PBEsol + SOC run on Al3AuLa (#107) finished: phonon cutoff energy = 44 meV
PBEsol + SOC run on NiThSi (#109) finished: phonon cutoff energy = 46 meV